Computed values

Cs2TaOI5 (space group I4mm) by MACE-MPA-0 (machine-learned potential) (remark: without LO-TO splitting) => highest Γ-point phonon frequency 954 cm⁻¹
CO2 (space group Pbcn, No. 60) by HSE06+D3(BJ) => calculated smallest direct gap 8.462 eV
SnSi4 (space group I-4m2, No. 119), +2% isotropic strain within the (001) plane by r²SCAN => strain-induced change in total energy 8.227 meV/atom, mean in-plane stress (negative in compression) 2.826 GPa
Ra2SH2 (space group I4/mmm, No. 139) by TASK => CBM effective mass 0.44 m0
Sc4C3 (space group I-43d, No. 220), +1% isotropic strain within the (001) plane by HSE => ρ_calc 3.780 g/cm³, mean distance to the closest neighbouring atom 2.245 Å, minimum first-shell distance around Sc 2.244 Å, longest Sc–neighbour distance in the first coordination sphere 2.259 Å, out-of-plane strain normal to (001) -0.595 %
Fe3Si (space group Fm-3m, No. 225) by HSE => calculated band gap E_g 0.0 eV; vs expt.: band gap = 0 eV (metallic, no gap)
YNiZn4 (space group F-43m) by r2SCAN+rVV10 => mean atomic volume 15 Å^3/atom
In2Sn7 (space group P-31m, No. 162) by HSE (remark: doubtful: the k-mesh, or the interpolation on it, may be too coarse) => density of electronic states g(E) within roughly 0.2 eV on either side of the Fermi level 0.446 states/eV per atom
Sn2SSe3 (space group P3m1, No. 156) by rev-vdW-DF2 (remark: doubtful: it relaxed to a cell whose proportions differ from the given one's by over 8%) => mean atomic volume 24 Å^3/atom
LaCu4Sn2 (space group I4/mcm, No. 140) by PET-OMat-S (machine-learned potential) => elastic constant C44 32.21 GPa, Poisson's ratio (Hill) 0.307, longitudinal wave velocity of the polycrystalline aggregate 4.123 km s⁻¹, polycrystalline shear wave velocity 2.177 km s⁻¹, elastic-constant Debye temperature T_D 273.8 K
RhNiCu3Al5 (space group P4mm, No. 99), -2% isotropic strain within the (100) plane by GGA-PBEsol => mean atomic volume 13 Å^3/atom
ZnSiO3 (space group Pnma, No. 62) by HSE06+BSE => reflectance at 589 nm 9.867 %, n at 589 nm 1.916; vs expt.: ZnSiO3 (amorphous): refractive index = 1.65 (at 589 nm)